crystal; space group; system; functional; remark; result; experimental value
LuY2Ni3Sb3(11-20) surface; P3m1; slab thickness = 9.0 Å; GGA-PBE; -; conduction band minimum below the vacuum level 3.48 eV; -
bcc Fe(001) surface; -; slab thickness = 7.2 Å; GGA-PBE; doubtful: it includes the strain energy of another functional's geometry; specific surface energy 2.48 J/m2; Fe (α (bcc), Im-3m): mean surface energy 2.2 J/m²